DFT results

Formula & Space group & Method & Remark & Mixing enthalpy with respect to P1 InGaPAs and P1 InGaPSb [meV per atom] \\
\hline
As$_2$Ga$_3$In$_3$P$_3$Sb & Cm, No. 8 & optB88-vdW & doubtful: it includes the strain energy of another functional's geometry & 18.39 \\